Relaxed structures from a DFT study of an Al vacancy near the interface of pseudomorphic Al0.25Ga0.75N on GaN(0001)

They can include metastable forms and reference structures, such as a clean host or a free molecule. Learned potentials proposed many of the starting structures, and made any amorphous part.

A periodic cell (Al39Ga280N320, charge -2, net moment 1 μB), relaxed in HSE06:
639
Lattice="12.7344 11.0283 0 -12.7344 11.0283 0 0 0 25.7721" pbc="T T T"
N -0.001 1.84 0.704
N -4.779 4.594 0.712
N -1.592 4.595 0.71
N 1.589 4.595 0.704
N 4.776 4.595 0.706
N -6.368 7.351 0.668
N -3.185 7.355 0.712
N -0.002 7.353 0.666
N 3.182 7.356 0.71
N 6.367 7.353 0.666
N -11.142 10.108 0.706
N -7.962 10.108 0.707
N -4.774 10.108 0.712
N -1.595 10.108 0.713
N 1.592 10.109 0.712
N 4.772 10.109 0.712
N 7.959 10.108 0.711
N 11.139 10.108 0.71
N -9.552 12.866 0.658
N -6.368 12.868 0.707
N -3.184 12.866 0.669
N -0.001 12.868 0.714
N 3.182 12.866 0.669
N 6.366 12.868 0.713
N 9.549 12.867 0.666
N -4.777 15.623 0.712
N -1.59 15.622 0.713
N 1.589 15.621 0.713
N 4.776 15.621 0.713
N -3.184 18.383 0.711
N -0.001 18.379 0.667
N 3.182 18.381 0.712
Ga -3.184 3.671 1.333
Ga 0 3.676 1.341
Ga 3.182 3.67 1.327
Ga -4.781 6.436 1.335
Ga -1.588 6.436 1.333
Ga 1.586 6.435 1.33
Ga 4.779 6.435 1.331
Ga -9.552 9.191 1.343
Ga -6.369 9.185 1.332
Ga -3.185 9.19 1.348
Ga -0.001 9.184 1.335
Ga 3.182 9.19 1.348
Ga 6.366 9.185 1.335
Ga 9.55 9.191 1.347
Ga -1.598 11.95 1.336
Ga 1.595 11.95 1.337
Ga 4.77 11.95 1.336
Ga 7.963 11.95 1.335
Ga -11.138 11.951 1.327
Ga -7.966 11.951 1.328
Ga -4.773 11.95 1.333
Ga 11.138 11.951 1.33
Ga -6.369 14.704 1.343
Ga -3.185 14.699 1.335
Ga -0.001 14.704 1.35
Ga 3.182 14.699 1.337
Ga 6.366 14.704 1.349
Ga -4.781 17.465 1.334
Ga -1.588 17.465 1.335
Ga 1.586 17.464 1.335
Ga 4.779 17.464 1.335
Ga -0.001 20.214 1.331
N -3.186 3.674 3.29
N -0.002 3.677 3.293
N 3.182 3.675 3.283
N -4.778 6.434 3.292
N -1.592 6.435 3.29
N 1.588 6.435 3.287
N 4.776 6.435 3.287
N -9.552 9.19 3.295
N -6.368 9.188 3.29
N -3.184 9.19 3.3
N -0.001 9.189 3.292
N 3.182 9.191 3.299
N 6.366 9.189 3.291
N 9.549 9.19 3.298
N -11.142 11.949 3.283
N -7.962 11.948 3.285
N -4.774 11.948 3.29
N -1.595 11.948 3.293
N 1.592 11.948 3.294
N 4.772 11.949 3.293
N 7.959 11.948 3.291
N 11.139 11.949 3.287
N -6.368 14.705 3.295
N -3.184 14.702 3.291
N -0.001 14.704 3.302
N 3.182 14.702 3.294
N 6.366 14.704 3.301
N -4.778 17.464 3.29
N -1.592 17.462 3.292
N 1.588 17.462 3.291
N 4.776 17.462 3.292
N -0.002 20.216 3.287
Ga -0.001 1.837 3.925
Ga -4.775 4.596 3.931
Ga -1.594 4.596 3.927
Ga 1.592 4.596 3.925
Ga 4.772 4.596 3.925
Ga -6.369 7.352 3.933
Ga -3.185 7.351 3.931
Ga -0.001 7.352 3.932
Ga 3.182 7.351 3.928
Ga 6.365 7.352 3.933
Ga -11.145 10.111 3.925
Ga -7.96 10.111 3.926
Ga -4.778 10.11 3.929
Ga -1.592 10.109 3.932
Ga 1.59 10.109 3.932
Ga 4.775 10.109 3.932
Ga 7.957 10.11 3.931
Ga 11.142 10.111 3.927
Ga -9.553 12.867 3.927
Ga -6.37 12.865 3.926
Ga -3.186 12.867 3.933
Ga -0.002 12.865 3.933
Ga 3.182 12.866 3.936
Ga 6.366 12.865 3.932
Ga 9.55 12.866 3.932
Ga -4.776 15.625 3.928
Ga -1.594 15.624 3.932
Ga 1.591 15.624 3.932
Ga 4.773 15.624 3.932
Ga -3.185 18.38 3.931
Ga -0.002 18.381 3.933
Ga 3.182 18.38 3.928
N -0.002 1.838 5.875
N -4.777 4.596 5.886
N -1.596 4.597 5.879
N 1.59 4.597 5.875
N 4.774 4.597 5.877
N -6.369 7.352 5.886
N -3.186 7.352 5.886
N -0.003 7.353 5.884
N 3.182 7.353 5.88
N 6.367 7.353 5.884
N -11.145 10.109 5.877
N -7.96 10.11 5.88
N -4.777 10.109 5.883
N -1.593 10.11 5.887
N 1.59 10.109 5.887
N 4.774 10.109 5.886
N 7.957 10.11 5.886
N 11.141 10.11 5.88
N -9.553 12.867 5.876
N -6.369 12.866 5.88
N -3.185 12.867 5.886
N -0.002 12.866 5.887
N 3.182 12.866 5.889
N 6.365 12.866 5.887
N 9.549 12.867 5.884
N -4.775 15.625 5.881
N -1.593 15.624 5.886
N 1.591 15.623 5.887
N 4.773 15.623 5.887
N -3.185 18.381 5.885
N -0.002 18.38 5.885
N 3.182 18.378 5.881
Ga -3.183 3.676 6.526
Ga -0.001 3.677 6.519
Ga 3.181 3.677 6.521
Ga -4.777 6.433 6.527
Ga -1.593 6.432 6.526
Ga 1.591 6.433 6.523
Ga 4.773 6.433 6.523
Ga -9.554 9.191 6.519
Ga -6.37 9.192 6.523
Ga -3.186 9.19 6.527
Ga -0.002 9.189 6.527
Ga 3.182 9.188 6.527
Ga 6.367 9.19 6.527
Ga 9.551 9.192 6.527
Ga -11.145 11.949 6.521
Ga -7.963 11.949 6.523
Ga -4.779 11.947 6.523
Ga -1.594 11.947 6.527
Ga 1.59 11.946 6.527
Ga 4.775 11.946 6.527
Ga 7.959 11.947 6.527
Ga 11.143 11.947 6.523
Ga -6.369 14.706 6.519
Ga -3.186 14.706 6.526
Ga -0.002 14.705 6.527
Ga 3.182 14.705 6.527
Ga 6.366 14.704 6.527
Ga -4.777 17.462 6.526
Ga -1.594 17.463 6.526
Ga 1.59 17.463 6.525
Ga 4.773 17.462 6.526
Ga -0.002 20.221 6.523
N -3.185 3.677 8.476
N -0.005 3.679 8.463
N 3.181 3.679 8.465
N -4.777 6.433 8.479
N -1.594 6.434 8.477
N 1.59 6.437 8.47
N 4.774 6.437 8.47
N -9.553 9.187 8.466
N -6.368 9.189 8.474
N -3.187 9.191 8.482
N -0.003 9.191 8.479
N 3.182 9.19 8.482
N 6.367 9.192 8.479
N 9.551 9.192 8.481
N -11.146 11.948 8.465
N -7.963 11.949 8.472
N -4.776 11.947 8.473
N -1.594 11.947 8.479
N 1.59 11.946 8.48
N 4.774 11.947 8.48
N 7.957 11.948 8.478
N 11.139 11.946 8.469
N -6.365 14.707 8.466
N -3.185 14.705 8.478
N -0.002 14.704 8.482
N 3.182 14.704 8.48
N 6.365 14.704 8.482
N -4.776 17.463 8.477
N -1.594 17.461 8.478
N 1.59 17.461 8.477
N 4.773 17.461 8.478
N -0.004 20.218 8.469
Ga -0.002 1.84 9.118
Ga -4.773 4.595 9.121
Ga -1.59 4.594 9.122
Ga 1.589 4.595 9.118
Ga 4.771 4.596 9.117
Ga 0.001 7.349 9.121
Ga 3.182 7.345 9.125
Ga -6.37 7.353 9.118
Ga -3.184 7.35 9.121
Ga 6.363 7.351 9.12
Ga -11.145 10.112 9.117
Ga -7.964 10.109 9.11
Ga -4.782 10.112 9.121
Ga -1.593 10.109 9.121
Ga 1.589 10.107 9.122
Ga 4.775 10.107 9.122
Ga 7.959 10.11 9.122
Ga 11.147 10.114 9.125
Ga -9.562 12.872 9.125
Ga -6.37 12.87 9.11
Ga -3.188 12.867 9.118
Ga -0.002 12.865 9.12
Ga 3.182 12.865 9.118
Ga 6.367 12.864 9.121
Ga 9.554 12.866 9.12
Ga -4.779 15.625 9.121
Ga -1.596 15.625 9.121
Ga 1.591 15.626 9.12
Ga 4.773 15.625 9.121
Ga -3.185 18.381 9.122
Ga -0.002 18.385 9.12
Ga 3.18 18.383 9.12
N -0.01 1.846 11.048
N 1.579 4.601 11.048
N 4.785 4.602 11.047
N -11.143 10.097 11.047
N -4.777 4.597 11.074
N -1.6 4.601 11.072
N 3.182 7.346 11.075
N -6.371 7.352 11.069
N -3.188 7.352 11.075
N -0.003 7.354 11.067
N 6.367 7.356 11.067
N -7.962 10.104 11.056
N -4.784 10.113 11.076
N -1.594 10.112 11.075
N 1.587 10.109 11.075
N 4.776 10.11 11.075
N 7.957 10.113 11.075
N 11.148 10.114 11.074
N -9.562 12.873 11.063
N -6.365 12.871 11.056
N -3.186 12.867 11.068
N -0.002 12.862 11.075
N 3.181 12.865 11.069
N 6.364 12.863 11.075
N 9.549 12.868 11.067
N -4.771 15.628 11.073
N -1.595 15.623 11.074
N 1.592 15.622 11.075
N 4.771 15.623 11.075
N -3.183 18.38 11.075
N -0.002 18.378 11.066
N 3.182 18.373 11.073
Ga -3.181 3.673 11.717
Ga 0.007 3.672 11.707
Ga -4.78 6.435 11.715
Ga -1.589 6.433 11.717
Ga 1.589 6.418 11.732
Ga 4.775 6.422 11.73
Ga -9.562 9.197 11.703
Ga -6.379 9.192 11.717
Ga -3.191 9.192 11.706
Ga -0.003 9.183 11.717
Ga 3.182 9.181 11.707
Ga 6.369 9.187 11.717
Ga 9.558 9.196 11.707
Ga -1.599 11.949 11.715
Ga 1.592 11.945 11.716
Ga 4.772 11.946 11.716
Ga -7.988 11.963 11.667
Ga -4.785 11.955 11.717
Ga 7.965 11.951 11.717
Ga 11.155 11.957 11.732
Ga -6.379 14.71 11.703
Ga -3.189 14.704 11.716
Ga -0.003 14.704 11.704
Ga 3.181 14.701 11.715
Ga 6.366 14.704 11.704
Ga -4.78 17.466 11.716
Ga -1.59 17.465 11.716
Ga 1.585 17.465 11.715
Ga 4.773 17.464 11.716
Ga 0.01 20.225 11.73
Ga 3.179 3.683 11.764
Ga -11.151 11.948 11.764
N -0.007 3.681 13.648
N 3.197 3.872 13.605
N -9.56 9.172 13.649
N -11.304 11.838 13.605
N -7.712 11.803 13.573
N -6.358 14.72 13.649
N -3.19 3.647 13.676
N -4.808 6.446 13.674
N -1.572 6.456 13.676
N 1.535 6.49 13.678
N 4.835 6.501 13.677
N -6.363 9.135 13.676
N -3.19 9.192 13.653
N -0.012 9.169 13.676
N 3.181 9.197 13.652
N 6.376 9.175 13.676
N 9.549 9.192 13.652
N -4.728 11.966 13.676
N -1.62 11.968 13.675
N 1.62 11.965 13.675
N 4.74 11.966 13.675
N 7.975 11.974 13.676
N 11.068 11.97 13.678
N -3.185 14.669 13.676
N -0.002 14.7 13.652
N 3.181 14.666 13.675
N 6.363 14.705 13.652
N -4.799 17.489 13.676
N -1.569 17.461 13.676
N 1.557 17.465 13.675
N 4.801 17.473 13.677
N -0.026 20.133 13.677
Ga 0.036 1.825 14.281
Ga -4.776 4.592 14.292
Ga -1.578 4.589 14.289
Ga 1.621 4.573 14.281
Ga 4.749 4.601 14.287
Al -6.368 7.341 14.28
Ga 3.181 7.34 14.28
Ga -3.187 7.353 14.292
Al -0.008 7.361 14.279
Al 6.375 7.371 14.28
Ga -11.16 10.13 14.287
Ga -7.984 10.054 14.324
Ga -4.783 10.111 14.293
Ga -1.601 10.112 14.292
Ga 1.591 10.104 14.29
Ga 4.773 10.106 14.29
Ga 7.968 10.119 14.291
Ga 11.155 10.119 14.28
Ga -6.334 12.914 14.323
Al -3.178 12.869 14.28
Ga 0 12.866 14.292
Al 3.181 12.864 14.278
Ga 6.361 12.868 14.292
Al 9.543 12.87 14.28
Ga -4.781 15.634 14.293
Ga -1.595 15.616 14.293
Ga 1.588 15.617 14.292
Ga 4.774 15.621 14.292
Ga -3.179 18.388 14.291
Al -0.01 18.365 14.281
Ga 3.172 18.379 14.293
N -6.367 7.345 16.176
N -0.007 7.36 16.178
N 3.183 7.391 16.246
N 6.374 7.363 16.179
N 1.62 10.093 16.249
N 4.744 10.094 16.249
N 11.111 10.091 16.247
N -3.179 12.866 16.176
N 3.181 12.865 16.174
N 9.542 12.869 16.178
N -0.004 18.367 16.179
N -0.009 1.875 16.252
N -4.809 4.576 16.251
N -1.564 4.58 16.251
N 1.556 4.586 16.251
N 4.819 4.593 16.254
N -3.188 7.388 16.251
N -11.118 10.072 16.254
N -7.987 10.074 16.262
N -4.747 10.091 16.252
N -1.626 10.094 16.251
N 7.99 10.097 16.251
N -6.352 12.906 16.262
N 0 12.9 16.25
N 6.362 12.902 16.251
N -4.802 15.61 16.253
N -1.562 15.601 16.252
N 1.56 15.601 16.251
N 4.803 15.603 16.25
N -3.182 18.416 16.251
N 3.181 18.408 16.253
N -9.533 12.856 16.414
Ga 3.187 3.638 16.812
Ga -3.179 3.668 16.849
Al 0.011 3.67 16.838
Ga -1.584 6.435 16.848
Ga 1.585 6.427 16.84
Ga 4.782 6.435 16.843
Al -3.187 9.19 16.847
Al 3.183 9.185 16.842
Al 9.556 9.194 16.843
Ga -11.108 11.963 16.812
Ga 4.767 11.95 16.85
Ga 11.146 11.956 16.84
Al -0.002 14.703 16.848
Al 6.366 14.704 16.847
Ga 0.003 20.212 16.844
Ga -4.783 6.435 16.851
Al -9.561 9.194 16.852
Ga -6.37 9.179 16.856
Ga -0.003 9.181 16.85
Ga 6.37 9.186 16.85
Ga 1.598 11.949 16.85
Ga -7.984 11.961 16.852
Ga -4.77 11.952 16.856
Ga -1.6 11.952 16.852
Ga 7.967 11.954 16.851
Al -6.377 14.711 16.852
Ga -3.188 14.696 16.852
Ga 3.182 14.695 16.851
Ga -4.783 17.469 16.85
Ga -1.587 17.463 16.852
Ga 1.582 17.464 16.852
Ga 4.779 17.465 16.851
N -0.003 3.678 18.742
N -9.55 9.185 18.75
N -3.183 9.189 18.742
N 3.183 9.194 18.739
N 9.548 9.19 18.74
N -6.363 14.705 18.75
N 0 14.703 18.743
N 6.365 14.704 18.742
N -3.186 3.639 18.811
N 3.185 3.674 18.83
N -4.808 6.448 18.812
N -1.562 6.454 18.811
N 1.555 6.462 18.808
N 4.811 6.463 18.811
N -6.361 9.142 18.815
N -0.002 9.157 18.811
N 6.367 9.158 18.812
N -11.14 11.946 18.83
N -7.952 11.943 18.846
N -4.732 11.963 18.815
N -1.622 11.967 18.812
N 1.624 11.967 18.81
N 4.741 11.967 18.811
N 7.987 11.968 18.812
N 11.1 11.964 18.809
N -3.183 14.666 18.813
N 3.183 14.665 18.811
N -4.807 17.482 18.813
N -1.562 17.475 18.813
N 1.558 17.476 18.813
N 4.807 17.476 18.812
N -0.007 20.171 18.811
Al -9.551 12.866 19.328
Ga 0.001 1.84 19.402
Ga -4.78 4.589 19.41
Ga -1.581 4.589 19.406
Ga 1.59 4.594 19.402
Ga 4.775 4.596 19.406
Al -6.366 7.348 19.412
Ga -3.183 7.358 19.409
Al 0 7.353 19.406
Ga 3.182 7.358 19.403
Al 6.366 7.355 19.408
Ga -11.143 10.108 19.407
Ga -7.962 10.102 19.417
Ga -4.77 10.105 19.411
Ga -1.6 10.105 19.411
Ga 1.598 10.104 19.409
Ga 4.767 10.105 19.409
Ga 7.967 10.107 19.409
Ga 11.138 10.107 19.404
Ga -6.363 12.871 19.417
Al -3.182 12.866 19.412
Ga 0.001 12.873 19.412
Al 3.183 12.866 19.41
Ga 6.366 12.873 19.41
Al 9.551 12.866 19.407
Ga -4.785 15.62 19.411
Ga -1.587 15.618 19.411
Ga 1.584 15.619 19.411
Ga 4.781 15.619 19.411
Ga -3.184 18.389 19.409
Al -0.003 18.379 19.409
Ga 3.182 18.389 19.411
N -6.367 7.348 21.305
N -0.002 7.355 21.301
N 6.368 7.355 21.302
N -9.55 12.866 21.269
N -3.181 12.866 21.305
N 3.183 12.866 21.302
N 9.547 12.867 21.301
N -0.001 18.376 21.303
N -0.007 1.878 21.374
N -4.81 4.575 21.372
N -1.563 4.579 21.371
N 1.553 4.581 21.374
N 4.814 4.582 21.376
N -3.185 7.39 21.372
N 3.183 7.392 21.37
N -11.112 10.082 21.377
N -7.991 10.081 21.382
N -4.743 10.089 21.374
N -1.625 10.091 21.373
N 1.623 10.091 21.371
N 4.742 10.092 21.371
N 7.991 10.092 21.372
N 11.109 10.09 21.37
N -6.359 12.907 21.382
N 0 12.903 21.373
N 6.365 12.903 21.372
N -4.804 15.607 21.374
N -1.559 15.603 21.373
N 1.559 15.602 21.373
N 4.806 15.602 21.372
N -3.183 18.418 21.372
N 3.183 18.412 21.374
Ga 3.183 3.66 21.945
Ga -11.13 11.955 21.945
Ga -7.974 11.955 21.949
Ga -3.183 3.667 21.969
Al -0.001 3.677 21.968
Ga -4.783 6.436 21.971
Ga -1.585 6.437 21.968
Ga 1.584 6.436 21.966
Ga 4.782 6.437 21.968
Al -9.553 9.188 21.973
Ga -6.368 9.18 21.973
Al -3.185 9.19 21.973
Ga -0.001 9.181 21.97
Al 3.183 9.189 21.971
Ga 6.367 9.182 21.97
Al 9.552 9.191 21.971
Ga -4.769 11.951 21.973
Ga -1.6 11.951 21.973
Ga 1.599 11.951 21.972
Ga 4.767 11.951 21.971
Ga 7.966 11.952 21.97
Ga 11.136 11.952 21.966
Al -6.367 14.707 21.972
Ga -3.184 14.696 21.972
Al -0.001 14.703 21.974
Ga 3.183 14.695 21.972
Al 6.366 14.704 21.973
Ga -4.783 17.467 21.97
Ga -1.585 17.465 21.971
Ga 1.583 17.465 21.971
Ga 4.782 17.464 21.972
Ga 0 20.21 21.968
N -3.185 3.636 23.929
N 3.183 3.636 23.918
N -0.003 3.677 23.866
N -4.81 6.452 23.931
N -1.559 6.454 23.929
N 1.557 6.456 23.928
N 4.809 6.456 23.929
N -6.366 9.149 23.933
N -9.552 9.187 23.869
N -3.183 9.19 23.869
N -0.001 9.152 23.93
N 3.183 9.192 23.867
N 6.366 9.152 23.93
N 9.549 9.19 23.867
N -11.108 11.967 23.918
N -7.994 11.967 23.92
N -4.739 11.966 23.933
N -1.626 11.967 23.932
N 1.625 11.967 23.931
N 4.74 11.967 23.931
N 7.991 11.967 23.93
N 11.105 11.966 23.929
N -6.366 14.706 23.869
N -3.183 14.664 23.932
N -0.001 14.703 23.869
N 3.183 14.664 23.931
N 6.366 14.704 23.869
N -4.81 17.482 23.93
N -1.559 17.48 23.93
N 1.556 17.479 23.931
N 4.809 17.479 23.932
N -0.003 20.177 23.93
Ga 0.002 1.842 24.519
Ga -4.78 4.592 24.529
Ga -1.588 4.592 24.527
Ga 1.589 4.591 24.519
Ga 4.776 4.592 24.52
Al -6.368 7.352 24.54
Ga -3.184 7.356 24.529
Al 0 7.352 24.537
Ga 3.182 7.357 24.527
Al 6.366 7.353 24.538
Ga -11.14 10.11 24.52
Ga -7.965 10.109 24.522
Ga -4.772 10.106 24.53
Ga -1.597 10.106 24.53
Ga 1.595 10.106 24.53
Ga 4.77 10.107 24.529
Ga 7.962 10.107 24.529
Ga 11.137 10.107 24.527
Al -9.552 12.866 24.526
Ga -6.371 12.87 24.522
Al -3.184 12.866 24.54
Ga -0.001 12.871 24.531
Al 3.183 12.866 24.541
Ga 6.366 12.871 24.53
Al 9.55 12.866 24.537
Ga -4.781 15.621 24.529
Ga -1.589 15.621 24.53
Ga 1.586 15.621 24.531
Ga 4.779 15.62 24.531
Ga -3.185 18.386 24.529
Al -0.001 18.381 24.538
Ga 3.182 18.385 24.53
